First-principles data

amorphous HfO2 with 6.7 OH per nm², surface Hf atom (bonded to 6 O, and to F of the adsorbate; 3.1 Å below the adsorbate-free surface's top heavy atom) beside reacted CF2 (turned into CHF2 (with H from the slab, on Hf and O)), coverage 0.84 per nm² by r2SCAN+rVV10 (remark: one small patch, and a learned potential made the glass; other products may be lower) => d_min(Hf–O) 2.04 Å, Hf-O bond length (max) 2.21 Å, r(Hf_surf–F_ads) 2.46 Å